When a neutral vanadium vacancy (Vac_{V}) in Sr3VN3 in Cmcm (28-atom cell, μi = μi(pure element)) is calculated with DFT-r2SCAN, the energy of formation is 7.2 eV. We ran DFT-PBEsol on neutral Ge on the B site (Ge_{B}) in Cr5B2Ge in I4/mcm (32-atom cell, μi = μi(pure element)) and found that its energy of formation is 2.7 eV. We ran DFT-PBEsol on a neutral Ar interstitial defect (Ar_{i}) in Ba3Ga2Si2 in Immm (35-atom cell, μi = μi(pure element)) and found that its energy of formation is 2.2 eV. We ran rev-vdW-DF2 on neutral Mo on the Ni site (Mo_{Ni}) in MoPtNi4 in F-43m (24-atom cell, μi = μi(pure element)) (remark: doubtful: it includes the strain energy of another functional's geometry) and found that its energy of formation is 0.9 eV. When a neutral Gd interstitial in BaGdCl5 in C2/c (28-atom cell, from the pure elements) is calculated with DFT-PBEsol, the energy of formation is 1.2 eV. When a neutral Ti vacancy (V_{Ti}) (site 1 of 3) in Ti5WRu4 in P4/mmm (40-atom cell, μi = μi(pure element)) is calculated with DFT-HSE06 (remark: doubtful: it includes the strain energy of another functional's geometry), the energy of formation is 5.4 eV. When a neutral Cu vacancy in CuH3NCl in I213 (48-atom cell, from the pure elements) is calculated with PET-OMat-S (machine-learned potential), the energy of formation is 1.0 eV. When a neutral As vacancy (site 2 of 3) in Al6As5Sb in C222 (24-atom cell, from the pure elements) is calculated with vdW-DF-cx (remark: doubtful: it includes the strain energy of another functional's geometry), the energy of formation is 3.6 eV. When a neutral W vacancy (V_{W}) in Ti2WIn in P4/mmm (32-atom cell, μi = μi(pure element)) is calculated with DFT-HSE06 (remark: doubtful: it includes the strain energy of another functional's geometry), the energy of formation is 2.3 eV. We ran DFT-PBEsol on a neutral Zn vacancy in a sheet of YZnPS (32-atom cell, from the pure elements) and found that its energy of formation is 2.0 eV. When a neutral Ag-on-Ti antisite (next to 3 Ag, 5 Al, 4 Cu and 4 Ti) in Ti2AgCuAl2 in Amm2 (36-atom cell, from the pure elements) is calculated with DFT-r2SCAN, the energy of formation is 1.0 eV. We ran rVV10 on a neutral Mg vacancy (V_{Mg}) in MgScNO in P4/mmm (32-atom cell, μi = μi(pure element)) (remark: doubtful: it includes the strain energy of another functional's geometry) and found that its energy of formation is 5.3 eV.